Simulation summary

Mg6SbAs3 (Cm) by LDA → hole mass (harmonic mean over directions) 0.160 m_e, energy of mixing from Mg3Sb2 and Mg3As2 in the P-3m1 structure 15.19 meV/atom
HfNiGe (F-43m), -2.4% biaxial strain in the (001) plane by LDA (VWN) → hole mass (harmonic mean over directions) 0.527 m_e
alpha-GeTe (R3m), +1% biaxial strain in the (0001) plane by GGA-PBEsol (remark: doubtful) → hole mass (harmonic mean over directions) 0.147 m_e; vs lab value: GeTe (R3m): hole mass 0.3 m_e (2e+20 carriers per cm³, density-of-states)
ScAlN2 (P-4m2), +1.5% biaxial strain in the (100) plane, other dimensions held by LDA → hole mass (harmonic mean over directions) 1.882 m_e
wurtzite BP by GGA-PBEsol → hole mass (harmonic mean over directions) 0.363 m_e, shear modulus (Hill average) 163.7 GPa, Young's modulus (Hill average) 371.7 GPa, elastic constant C11 412.6 GPa, elastic constant C12 63.31 GPa; vs lab value: BP (F-43m): shear modulus 136 GPa, Young's modulus 324 GPa
Tl2SiF6 (Fm-3m) by r²SCAN → hole mass (harmonic mean over directions) 1.187 m_e
antifluorite Na2Se by AM05 → hole mass (harmonic mean over directions) 0.783 m_e
3C-SiC (F-43m), +0.8% uniaxial strain along [110] by GFN1-xTB (tight binding) → hole mass (harmonic mean over directions) 0.724 m_e, energy relative to the unstrained cell 0.782 meV/atom, uniaxial stress, positive in tension 2.786 GPa; vs lab value: unstrained SiC (3C, F-43m): hole mass 0.45 m_e
Ca2ZnN2 (I4/mmm), -0.8% biaxial strain in the (001) plane by GGA-PBE → hole mass (harmonic mean over directions) 0.798 m_e, energy relative to the unstrained cell 1.284 meV/atom, mean in-plane stress, positive in tension -1.342 GPa
Na2HI (P4/mmm) by MS2 → hole mass (harmonic mean over directions) 1.379 m_e
zinc blende InP (F-43m), -2.4% uniaxial strain along [111] by GGA-PBE → hole mass (harmonic mean over directions) 0.110 m_e, energy relative to the unstrained cell 4.882 meV/atom, uniaxial stress, positive in tension -2.439 GPa; vs lab value: unstrained InP (F-43m): hole mass 0.56 m_e (300 K)
rock salt LiI, -0.75% biaxial strain in the (001) plane by GGA-PBEsol (remark: doubtful) → hole mass (harmonic mean over directions) 0.645 m_e
BeSO4 (I-4) by GGA-PBEsol (remark: doubtful) → hole mass (harmonic mean over directions) 4.727 m_e
NaInO2 (R-3m), +0.5% uniaxial strain along [0001] by LDA (remark: doubtful) → hole mass (harmonic mean over directions) 1.393 m_e
AlBNP (P3m1) by GGA-PBEsol → hole mass (harmonic mean over directions) 0.393 m_e, shear modulus (Hill average) 115.2 GPa, Young's modulus (Hill average) 282.1 GPa, elastic constant C11 369.1 GPa, elastic constant C12 84.52 GPa
cristobalite-type BPO4 (I-4), +1% biaxial strain in the (100) plane by GGA-PBEsol → hole mass (harmonic mean over directions) 3.745 m_e, shear modulus (Hill average) 59.84 GPa, Young's modulus (Hill average) 130.7 GPa, energy relative to the unstrained cell 1.141 meV/atom, mean in-plane stress, positive in tension 1.883 GPa